DFT results

- gallium(III) phosphide, interstitial H atom: r2SCAN with HSE06 band edges highest thermodynamically stable charge state 1 e, lowest stable defect charge state -1 e
- 4H-silicon carbide, interstitial F atom: DD-RSH-CAM (remark: a lower state may be missing; this method missed its lab check) highest thermodynamically stable charge state 1 e, lowest stable defect charge state -1 e
- cubic yttria [Ia-3], substitutional Cu on the Y site, substitutional site 8a, coordination number 6 with O ligands, mean bond length at the site 2.28 Å: DD-RSH-CAM (remark: a further charge may be stable; this method missed its lab check) highest thermodynamically stable charge state 2 e, lowest stable defect charge state -2 e
- monoclinic ordered Ga0.125Al0.875N [Cm], substitutional Er on the Ga site, alloy with an ordered atomic arrangement: DD-RSH-CAM highest thermodynamically stable charge state 1 e, lowest stable defect charge state 0.00 e
- monoclinic hafnia, interstitial Mn atom: DD-RSH-CAM (remark: a lower state may be missing; a charge may not be stable; the carriers may be the host's own; this method missed its lab check) highest thermodynamically stable charge state 4 e
- CaF2 [Fm-3m], interstitial B: HSE06 (remark: a lower state may be missing; a further charge may be stable; this method missed its lab check) highest thermodynamically stable charge state 3 e, lowest stable defect charge state -3 e
- gallium(III) arsenide, substitutional Re on the Ga site: DD-RSH-CAM highest thermodynamically stable charge state 1 e
- tetragonal hafnium orthosilicate [I4_1/amd], interstitial P atom: r2SCAN with HSE06 band edges (remark: a lower state may be missing; a further charge may be stable) highest thermodynamically stable charge state 5 e
- MgAl2O4 spinel [Fd-3m], interstitial N: r2SCAN with HSE06 band edges (remark: a lower state may be missing; a further charge may be stable) highest thermodynamically stable charge state 3 e, lowest stable defect charge state -3 e
- monoclinic ordered In0.125Al0.875N [Cm], substitutional As on the In site, alloy with an ordered atomic arrangement: r2SCAN with HSE06 band edges (remark: a further charge may be stable) highest thermodynamically stable charge state 2 e, lowest stable defect charge state 0.00 e
- ZnInGaO4 [R3m], interstitial Ti: r2SCAN with HSE06 band edges (remark: a lower state may be missing; the guest may have taken a host atom's site; a further charge may be stable) highest thermodynamically stable charge state 4 e
- cubic STO [Pm-3m], substitutional Cr on the Sr site: HSE06 (remark: a further charge may be stable; this method missed its lab check) highest thermodynamically stable charge state 3 e, lowest stable defect charge state 0.00 e
- tungstenite (tungsten disulphide) [P6_3/mmc], substitutional Cd on the W site: DD-RSH-CAM highest thermodynamically stable charge state 0.00 e, lowest stable defect charge state -2 e
- zincblende cadmium sulphide, substitutional Ru on the Cd site: r2SCAN with HSE06 band edges highest thermodynamically stable charge state 2 e, lowest stable defect charge state 0.00 e
- monoclinic YAl3N4 [Cm], substitutional Cr on the Al site, chemically ordered alloy, 2a site, 4 N neighbors, mean bond length 1.95 Å: DD-RSH-CAM (remark: a charge may not be stable; this method missed its lab check) highest thermodynamically stable charge state 3 e
- β-Ga2O3 [C2/m], B on Ga's site, on the 4i site with 4 O neighbours at a mean 1.85 Å: r2SCAN with HSE06 band edges highest thermodynamically stable charge state 1 e, lowest stable defect charge state 0.00 e
- orthorhombic tantalum(V) nitride, substitutional Al on the Ta site, occupying 8f with 6 N neighbours at an average 2.09 Å: DD-RSH-CAM highest thermodynamically stable charge state 2 e, lowest stable defect charge state -2 e
- orthorhombic ordered Hf0.5Zr0.5O2 [Cmmm], substitutional Pb on the Hf site: r2SCAN with HSE06 band edges highest thermodynamically stable charge state 0.00 e, lowest stable defect charge state -2 e
- Re on Mo's site beside an adatom of H in free-standing monolayer 2H-MoTe2: dielectric-dependent range-separated hybrid r2SCAN q_max (stable charge states) 2 e, lowest thermodynamically stable charge state -1 e
- rhombohedral LN [R3c], interstitial Zn atom: r2SCAN with HSE06 band edges (remark: a lower state may be missing; the guest may have taken a host atom's site; a further charge may be stable) highest thermodynamically stable charge state 2 e
- gallium antimonide, substitutional Hf on the Ga site: DD-RSH-CAM (remark: this method missed its lab check) highest thermodynamically stable charge state 1 e, lowest stable defect charge state -1 e
- indium(III) arsenide, interstitial Pt atom: HSE06 (remark: a lower state may be missing; a further charge may be stable; this method missed its lab check) highest thermodynamically stable charge state 1 e, lowest stable defect charge state 0.00 e
- aluminum nitride, substitutional Mg on the Al site: r2SCAN with HSE06 band edges (remark: a further charge may be stable; this method missed its lab check) highest thermodynamically stable charge state 0.00 e, lowest stable defect charge state -1 e
- 2H-MoS2 [P63/mmc], interstitial Li: r2SCAN+rVV10 with HSE06 band edges (remark: a lower state may be missing) highest thermodynamically stable charge state 1 e, lowest stable defect charge state 0.00 e